DFT results

F-43m InAs containing 5.6×10²⁰ cm⁻³ of Ca_In defects (3.12% of In sites), periodic array of neutral dopants, at the undoped r2SCAN+rVV10 lattice / r²SCAN (remark: not checked against measurements) / mean linear lattice strain if the cell were freed 0.234 % / linear lattice strain per dopant density 4.21 Å³ / computed change in the band gap from the dopants' lattice strain alone -0.039 eV
F-43m InSb containing 2.3×10²⁰ cm⁻³ of N_Sb defects (1.56% of Sb sites), periodic array of neutral dopants, at the undoped r2SCAN+rVV10 lattice / r²SCAN (remark: not checked against measurements) / mean linear lattice strain if the cell were freed -0.373 % / linear lattice strain per dopant density -16.54 Å³ / computed change in the band gap from the dopants' lattice strain alone 0.068 eV
F-43m InP containing 6.1×10²⁰ cm⁻³ of As_P defects (3.12% of P sites), periodic array of neutral dopants, at the undoped r2SCAN+rVV10 lattice / r²SCAN (remark: not checked against measurements) / mean linear lattice strain if the cell were freed 0.101 % / linear lattice strain per dopant density 1.65 Å³ / computed change in the band gap from the dopants' lattice strain alone -0.018 eV
GaN:Pb (P63mc, [Pb] = 2.7×10²¹ cm⁻³, 6.25% of Ga sites), periodic array of neutral dopants, at the undoped r2SCAN lattice / r²SCAN (remark: not checked against measurements) / mean linear lattice strain if the cell were freed 1.226 % / lattice strain along c if the cell were freed 1.549 % / lattice strain perpendicular to c if the cell were freed 1.064 % / linear lattice strain per dopant density 4.46 Å³ / computed change in the band gap from the dopants' lattice strain alone -0.263 eV
tin-doped cubic SrTiO<sub>3</sub> (space group Pm-3m), 12.5% Ti-site substitution, 2.1×10²¹ cm⁻³, periodic array of neutral dopants, at the undoped r2SCAN lattice / r²SCAN (remark: not checked against measurements; forms that distort the whole host were lower) / mean linear lattice strain if the cell were freed 0.516 % / linear lattice strain per dopant density 2.46 Å³ / computed change in the band gap from the dopants' lattice strain alone -0.035 eV